Task: estimate the DFT (r2SCAN) result for Hf2NbMn in P4/mmm.
Answer: largest spin moment within a sphere 3.67 μB

Task: estimate the r²SCAN+rVV10 result for LaY4Bi5 in Immm.
Answer: wavelength (dip in reflectance) 650 nm and reflectance (dip in reflectance) 41 %

Q: What does DFT (r2SCAN) give for YHf$_2$Pt$_2$ in I4/mmm, no. 139?
A: The theoretical band gap is 0.0 eV.

Task: estimate the DFT (r2SCAN) result for EuV$_2$O$_6$ in C2/m, no. 12.
Answer: energy of formation -2.8 eV per atom

Task: estimate the DFT (r2SCAN) result for Hf$_3$Sn$_2$S$_8$ in C2/m, no. 12.
Answer: bulk over shear modulus 1.49, longitudinal sound speed 3.23 km/s, transverse sound speed 1.92 km/s, mean sound speed 2.12 km/s, Debye temperature 217 K and minimum lattice thermal conductivity 0.46 W/(m K)

Task: estimate the DFT (r2SCAN) result for Zr$_2$AlGe in P2$_1$/m, no. 11.
Answer: field gradient Vzz (Al) -1.44 ×10²¹ V/m², field gradient's asymmetry (Al) 0.97, quadrupole coupling size (Al) 5.11 MHz, highest NQR line (Al) 1.36 MHz, field gradient Vzz (Ge) 1.62 ×10²¹ V/m² and field gradient's asymmetry (Ge) 0.56

Q: What does DFT (r2SCAN) give for YbNbF7 in P21/m?
A: The volume is 15 Å³ per atom.

Task: estimate the DFT (r2SCAN) result for Y$_3$Zn$_4$Si$_4$ in Immm, no. 71.
Answer: elastic constant (C11) 147 GPa, elastic constant (C12) 50.0 GPa, elastic constant (C13) 54.1 GPa, elastic constant (C22) 196 GPa, elastic constant (C23) 57.3 GPa and elastic constant (C33) 201 GPa

Task: estimate the r²SCAN+rVV10 result for Cs$_2$GeTeS$_2$ in C2/m, no. 12.
Answer: energy above hull 10 meV/atom, cohesive energy 3.42 eV/atom, density 3.99 g/cm³ and formation energy with spin-orbit coupling -1.037 eV/atom

Task: estimate the r²SCAN+U result for GdCu3Mn4O12 in Im-3.
Answer: mean Bader basin volume (Gd) 12.8 Å³, mean Bader basin volume (Cu) 9.4 Å³, mean Bader basin volume (Mn) 6.7 Å³ and mean Bader basin volume (O) 10.4 Å³

Task: estimate the r²SCAN+rVV10 result for C$_8$H$_5$NO$_4$ in Pna2$_1$, no. 33.
Answer: energy above hull 405 meV/atom, cohesive energy 5.22 eV/atom and density 1.68 g/cm³

Q: What does DFT (r2SCAN) give for Y3Mg2RhPt2Zn in Amm2?
A: The interband ε2 (0.5 eV) is 97, the interband ε2 (0.75 eV) is 54, the interband ε2 (1 eV) is 37, the interband ε2 (1.25 eV) is 28, the interband ε2 (1.5 eV) is 21 and the interband ε2 (2 eV) is 12.

Task: estimate the DFT (r2SCAN) result for Cs$_2$AsOF$_5$ in I4mm, no. 107.
Answer: hole mass (in the ab plane) 3.1 m_e

Task: estimate the r²SCAN + spin-orbit coupling result for TaFe$_2$B$_2$ in I4/mmm, no. 139.
Answer: spin magnetisation 1.00 T

Q: What does hybrid DFT (HSE06) give for C$_{13}$H$_{15}$ClN$_2$O$_6$ in P2$_1$, no. 4?
A: The theoretical band gap is 3.0 eV.

Task: estimate the hybrid DFT (HSE06) result for KFeCl3 in C2/m.
Answer: sizes of the largest moments within atomic spheres (Fe) 3.49 μB
Measurements on KFeCl3 (Pnma) find an ordered moment of 4.1 μB (for Fe, 4.2 K, neutron diffraction).